Computed values

LaCeCu2Bi2Sb2 [P4mm], 121Sb Mössbauer spectrum / r2SCAN+rVV10 / average isomer shift relative to InSb 1.26 mm/s